Calculated properties

r²SCAN with hybrid band edges gives the a-La0.5Si0.5O1.5N0.17/Si interface (remark: a learned potential made the glass; this method failed its lab check) a CBO (insulator − the semiconductor) of 2.485 eV and a VBO (semiconductor − the insulator) of 2.115 eV.

r²SCAN+rVV10 with HSE06 band edges predicts that VRh3(110) deposited on YScO3(100) (remark: this method failed a lab check: a barrier's change between two metals on one substrate) has a Schottky barrier height for electrons of 2.60 eV and a Schottky barrier height for holes of 3.70 eV.

r²SCAN+rVV10 with HSE06 band edges gives HgIn(01-12) deposited on RbDyS2(10-14) (remark: this method failed a lab check: a barrier's change between two metals on one substrate; 4f levels left out) a Schottky barrier height for electrons of 0.86 eV and a Schottky barrier height for holes of 2.28 eV.

r²SCAN+rVV10 with HSE06 band edges gives single-layer antimonene in contact with Co(0001) (remark: this method failed a lab check: a barrier's change between two contacts, against spectra) a Schottky barrier height for electrons of 0.778 eV and a Schottky barrier height for holes of 0.692 eV.

r²SCAN with HSE06 band edges gives PtSi on Si(111), with segregated Mo (remark: this method failed its lab check) a Schottky barrier height for electrons of 0.67 eV and a Schottky barrier height for holes of 0.45 eV.

r²SCAN with HSE06 band edges gives Ni4B3 in contact with AlGaSb2(001) (remark: this method failed its lab check) a Schottky barrier height for electrons of 0.46 eV and a Schottky barrier height for holes of 0.39 eV.

r²SCAN+rVV10 with HSE06 band edges predicts that Pm-3m TiRu(100) on P4/nmm BaZrN2(001) (remark: this method failed a lab check: a barrier's change between two metals on one substrate) has a Schottky barrier height for electrons of -0.23 eV and a Schottky barrier height for holes of 2.21 eV.

r²SCAN+rVV10 with HSE06 band edges gives a Pd(111) coating on ZnGa2O4(001) (spinel structure) a Schottky barrier height for electrons of 1.67 eV.

r²SCAN with hybrid band edges gives the a-BeO/Si interface (remark: a learned potential made the glass; this method failed its lab check) a CBO (insulator − the semiconductor) of 2.825 eV and a VBO (semiconductor − the insulator) of 4.393 eV.

r²SCAN with HSE06 band edges gives Nb3Rh in contact with β-Ga2O3(001) (remark: this method failed its lab check) a Schottky barrier height for electrons of 0.03 eV and a Schottky barrier height for holes of 4.16 eV.

r²SCAN+rVV10 with HSE06 band edges predicts that Nb5B6(010) deposited on MgGeP2(110) (remark: this method failed a lab check: a barrier's change between two metals on one substrate) has a Schottky barrier height for electrons of 0.92 eV and a Schottky barrier height for holes of 1.16 eV.

r²SCAN with HSE06 band edges gives CaAg in contact with diamond(100) (remark: this method failed its lab check) a Schottky barrier height for electrons of 4.23 eV and a Schottky barrier height for holes of 1.06 eV.

r²SCAN+rVV10 with HSE06 band edges gives TaB(001) deposited on Ag2ZnSnS4(103) (remark: this method failed a lab check: a barrier's change between two metals on one substrate) a Schottky barrier height for electrons of 0.89 eV and a Schottky barrier height for holes of 0.44 eV.

r²SCAN with HSE06 band edges gives Sc5Si3 in contact with InGaAs2(110) (remark: this method failed its lab check) a Schottky barrier height for electrons of -0.13 eV and a Schottky barrier height for holes of 0.65 eV.

r²SCAN+rVV10 with HSE06 band edges gives tetragonal MoO2(101) deposited on BaMg2P2(0001) (remark: this method failed a lab check: a barrier's change between two metals on one substrate) a Schottky barrier height for electrons of 0.21 eV and a Schottky barrier height for holes of 1.55 eV.

r²SCAN with HSE06 band edges predicts that YB2 in contact with c-BN(001) (remark: this method failed its lab check) has a Schottky barrier height for electrons of 3.07 eV and a Schottky barrier height for holes of 2.72 eV.